crystal  space group  system  theory  remark  E<sub>vac</sub> − E<sub>F</sub> [eV]  experiment
Bi<sub>2</sub>InSbTe<sub>6</sub>  -  neutral V<sub>Bi</sub> (site 2 of 2) in a sheet, calculated in a cell of 20 atoms  PBEsol  doubtful  5.31  -
Rh-Au-Pb compound RhAuPb<sub>4</sub>  I422, #97  (100) slab, 7.1 Å slab  PBEsol  -  3.63  -
MnNiO<sub>2</sub> (manganese nickel oxide)  P4/mmm, #123  (110) slab, 8.7 Å slab  PBE  not the ground state  3.67  -
ScTaC<sub>2</sub> (scandium tantalum carbide)  R-3m, #166  (11-20) slab, 4.8 Å slab  PBE  -  3.93  -
MgCu3  R-3m  (11-20) surface, 5.4 Å film  revPBE  -  3.35  -
delta′-dititanium nitride(110) surface  -  5.8 Å slab  PBE  -  3.11  -
magnesium monoxide (MgO)  -  (10-10) film, thickness ~12 Å, Ni replacing the outermost Mg atoms  PBE  -  5.51  -
Cs<sub>2</sub>ZrPAs(010) surface  Immm, #71  10.7 Å slab  RPBE  -  2.32  -
Pt-Cu compound PtCu<sub>4</sub>  -  (001) film, slab thickness ca. 13 Å, Miller indices {110} referred to the underlying cubic lattice  PBEsol  -  4.40  -
Nb<sub>2</sub>CN(010) surface  C2/m, #12  4.7 Å slab  PBE  -  3.96  -
Y-Ni compound YNi  -  (001) film, thickness ~11 Å, Cr replacing the outermost Ni atoms  r2SCAN  -  3.22  -
Ti  P6/mmm  (10-10) surface, 10.6 Å film  PBEsol  -  3.56  Ti (P63/mmc): work function = 4.3 eV